Simulation summary

compound, functional, remark, φBn [eV], φBp [eV]
fcc Rh(100)/cubic LiCl(100) Schottky contact, r2SCAN+rVV10 with HSE06 band edges, this method failed a lab check: a barrier's change between two metals on one substrate, 3.64, 4.25